Simulation summary

| Crystal | Symmetry | Case | Method | Smallest-magnitude principal component of the carbon-13 HFC tensor [MHz] | A(¹³C) principal value (second largest in magnitude) [MHz] | Largest-magnitude principal value of the ¹³C hyperfine tensor [MHz] | Core-polarization correction to the ¹³C Fermi-contact hyperfine coupling [MHz] |
|---|---|---|---|---|---|---|---|
| 4H-SiC | P63mc | W(Si) defect, 4H polytype, charge -1, spin 3/2, on the hexagonal site of Si, about C3v symmetry, nucleus: C with 3 Si at 1.84 to 1.85 Å and 1 W at 2.09 Å, 2.09 Å from the atom with the most spin | HSE06 | -7.45 | -8.47 | -8.47 | -0.59 |